Computed values

We ran DFT (r2SCAN) on the Σ11 (113)[1-10] symmetric tilt grain boundary in fcc Cu (pulled along its normal at 0 K with the lateral lattice held, 22-site bicrystal 2.5 Å across at its narrowest with boundaries 12 Å apart, 450 eV cutoff, strain counted from the clean bicrystal's length) and found that its distance between the Cu-Cu neighbours that the load stretches most (at the highest stress) is 2.96 Å, its radius of the largest void, to the nearest nucleus (at the highest stress) is 2.0 Å and its largest lateral slip between neighbouring atoms (at the highest stress) is 0.1 Å.